First-principles data

SevenNet-0 (machine-learned potential) gives Hf2VN2 in C2/m a compression modulus of 193 GPa. MACE-MPA-0 (machine-learned potential) gives intermetallic Fe2PtNi2 in P4mm a compression modulus of 189 GPa.